First-principles data

Q: What does r2SCAN+rVV10//rev-vdW-DF2 give for the formation of Mo(NH)(CO)$_{3}$* and CO* from Mo(NH)(CO)$_{4}$* on the Mo/N-terminated (001) facet of β-phase Mo$_{2}$N (remark: this method puts whole depositions too far uphill)?
A: The reaction energy for separately adsorbed reactants and products is -0.43 eV.

Task: estimate the TASK result for substitutional Si on the C site near the interface of SiO$_{2}$ on the polar faces of 4H-SiC, model 3 (Si-coordinated site (CN = 4) in 4H-SiC, d = 3.8 Å from interface 1, (0001) Si face in contact with SiO$_{2}$) (remark: one site in one model; the same calculation in HSE06 missed its lab check).
Answer: ε(+1/0) − E$_{VBM}$, 4H-SiC 0.03 eV

Q: What does RPBE on rescaled PBEsol geometries give for a free-standing 1.73 nm thick (100) film of Ni (space group Fm$\bar{3}$m) (10 atomic layers thick, [011] transport direction, T = 300 K) (remark: not checked against measurements; a lower magnetic state may have been missed)?
A: The ballistic conductance normalised to width is 34.7 G₀/nm, the conductance per unit cross-section in the ballistic limit is 1.52 ×10¹⁵ S/m², the Sharvin conductance per unit area relative to the bulk value is 0.869, the relative conductivity σ/σ$_{bulk}$ (constant-τ approximation, same τ for both) is 0.837 and the G↑/(G↑ + G↓) in the ballistic limit (↑ = majority spin) is 33 %.

Q: What does r2SCAN ΔSCF on r2SCAN+rVV10 geometries give for a Cl atom (bonded to Si of the surface; one of 2 alike) of reacted TaCl5 (split into Cl3Ta (on Ni and Si) and 2 × Cl (on Si)) on bare NiSi(010), in the setting Pnma, whose b is the shortest axis (coverage 0.89 per nm²) (remark: not checked against measurements; the thin slab distorts; the surface is metastable, as it has a lower form; other products may be lower)?
A: The ΔE$_{B}$(Cl 2p3/2) + Φ(adsorbate-free surface), relative to the average over 5 Cl bonded to Ta in gaseous TaCl$_{5}$ is -2.63 eV, the initial-state part of the Cl 2p3/2 shift (relative to Cl bonded to Ta in gaseous TaCl5, a mean over 5 such atoms, after adding the adsorbate-free surface's work function) is -0.64 eV and the final-state (screening) part of the Cl 2p3/2 shift (relative to Cl bonded to Ta in gaseous TaCl5, a mean over 5 such atoms, after adding the adsorbate-free surface's work function) is -1.99 eV.